First-principles data

| formula | system | functional | remark | ΔBE(Ga 2p) relative to the Ga mean in the defect-free film [eV] |
|---|---|---|---|---|
| amorphous InGaZnO4 generated with a cooling rate of 270 K/ps | Ga atom (neighbours O at 1.84, 1.86, 1.86 and 1.88 Å; nearest metal In at 3.01 Å), non-defective cell, melt-quench realization 1 | LAK ΔSCF on r2SCAN geometries | not checked against measurements; a learned potential made the glass | -0.04 |